When La on Au's site at the intrinsic stacking fault on (111) in Au in Fm-3m is calculated with PBEsol on rescaled r²SCAN geometries (VASP) (remark: not checked against measurements), the E_seg at the site nearest the fault plane, negative for binding is -0.103 eV.
We ran HSE06 on r²SCAN geometries (VASP) on Zr on B's site at the coherent twin boundary on (111) in BP in F-43m (a rotation twin, charge +1) (remark: not checked against measurements; uncertain by about 0.005 eV from the potential step across the fault) and found that its dopant segregation energy at the site closest to the fault plane, taken from the side of the polar fault with the lower dopant energy, negative values meaning segregation is favored is 0.245 eV and its dopant segregation energy at the most favorable site near the fault, taken from the side of the polar fault with the lower dopant energy, negative values meaning segregation is favored is -0.071 eV.
When a Pt vacancy at the (111) unstable stacking fault along the 1/6[11-2] slip path in Pt in Fm-3m is calculated with RPBE on r²SCAN geometries (remark: not checked against measurements), the E_seg at the site nearest the fault plane, negative for binding is 0.094 eV and the segregation energy at the lowest-energy site near the fault (negative = bound) is -0.037 eV.
When the NiAl(100) slab with one Mg atom substituted at the Ni site 1.4 Å below its Al-terminated surface is calculated with r²SCAN+rVV10 on rescaled rev-vdW-DF2 geometries (remark: the same calculation in rev-vdW-DF2 missed its lab check on pure metals), the segregation energy ΔE_seg referenced to a like site 4.3 Å beneath the surface (negative values favour this site) is -0.16 eV.
When Ta in place of one Ti atom 2.2 Å below the TiN(100) surface is calculated with rev-vdW-DF2 (remark: this method missed its lab check on pure metals; reference state: run without spin, though it may be magnetic), the segregation energy ΔE_seg referenced to a like site 4.2 Å beneath the surface (negative values favour this site) is 0.08 eV.
When substitutional Ge on the Hf site at the coherent (111) twin boundary with the mirror plane on the cation layer in hafnium nitride HfN in Fm-3m is calculated with DFT-r2SCAN (remark: not checked against measurements; the reference site may not be converged), the E_seg at the site nearest the fault plane, negative for binding is -0.154 eV and the change in fault energy per 1% of sites, estimated for a dilute random solid solution is -4.7 mJ/m².
When Mg_Cd at the (0001) I2 stacking fault in cadmium selenide CdSe in P63mc (charge 0) is calculated with HSE06 on r²SCAN geometries (VASP) (remark: not checked against measurements), the E_seg at the site nearest the fault plane, negative for binding is 0.007 eV and the segregation energy at the lowest-energy site near the fault (negative = bound) is 0.002 eV.
We ran PBEsol on rescaled r²SCAN geometries (VASP) on antimony on a boron site at a coherent twin boundary (CTB) on (111) in BAs in F-43m (a rotation twin, charge 0) (remark: not checked against measurements) and found that its E_seg at the site nearest the fault plane, negative for binding is 0.006 eV and its segregation energy at the lowest-energy site near the fault (negative = bound) is -0.364 eV.